formula, space group, theory, result
cubic double perovskite Pb2MgWO6, -, DFT (r2SCAN), average Bader volume per Pb atom 19.2 Å^3; average Bader volume per Mg atom 4.5 Å^3; average Bader volume per W atom 8.3 Å^3; average Bader volume per O atom 12.6 Å^3
Ti4CuGa, Cmmm, DFT (r2SCAN), average Bader volume per Ti atom 13.2 Å^3; average Bader volume per Cu atom 18.1 Å^3; average Bader volume per Ga atom 20.9 Å^3